First-principles data

When Hf2TiCoV4Ge4 (Amm2) is calculated with DFT-PBEsol (remark: doubtful: the cell and its end members may not have kept one structure), the enthalpy of mixing ΔH_mix from the I4mm end members HfTiV2Ge2 and HfCoV2Ge2 is 20.32 meV atom⁻¹.